Calculated properties

With PBEsol, we obtain for K2TaNbO6 (space group P4mm, #99) (biaxially strained by +2% in the (001) plane) a calculated band gap of 1.44 eV. When unstrained KTa0.5Nb0.5O3 (alloy) is measured, the band gap is 3.6 eV. With PBEsol, we obtain for NaInSi2O6 pyroxene a calculated band gap of 3.65 eV. With LDA, we obtain for gold(I) bromide (AuBr) (space group P4_2/ncm, #138) ((001) in-plane biaxial strain of +2.4%, no out-of-plane cell relaxation) a calculated band gap of 1.46 eV. Calculations on Sn2HfS6 (space group P-3m1) (-3% biaxial strain in the (0001) plane, other dimensions held) with PBE+D3(BJ) yield a calculated band gap of 0.83 eV.